Computed values

Q: What does r2SCAN+U give for triclinic Ga7Ti8AsF48 (space group P-1, #2)?
A: The ρ is 3.80 g cm⁻³ and the signed distance to the hull of all other phases (positive above) is 28 meV/atom.

Q: What does r2SCANh give for Nb3Sb2Te5 (space group I-43m)?
A: The magnetization M is 0.0 μB/atom.